DFT results

BaMg2Sb2 (P-3m1), O on Sb's site by r2SCAN+rVV10 with HSE06 band edges -> number of singly occupied orbitals in the +1 charge state 0.00, number of singly occupied orbitals in the 0 charge state 1, number of singly occupied orbitals in the -1 charge state 0.00